At the DFT (PBE) level, Ce2FeCo3 (R-3m) (no spin) shows a cell volume per atom of 14.8 Å3/atom.
At the r2SCAN+U+rVV10 level, orthorhombic CoMnGaO₄ (Imma, No. 74) shows a cell volume per atom of 10.5 Å3/atom.